Simulation summary

When the LaAgF4 (101) surface [P4/mmm, No. 123] (13.2-Å-thick slab) is calculated with r2SCAN meta-GGA, the ionisation energy is 6.26 eV.